Rh (space group Fm-3m), kink in the A step (close-packed, with a square microfacet) on the (111) surface, unreconstructed, from the vicinal (659) surface with kinks 9.3 Å apart and terraces 8.8 Å wide / PBEsol / relaxation-induced lowering of the kink energy εk 57 meV / excess broken bonds per kink over a straight step (bond length ≤ 3.20 Å) 1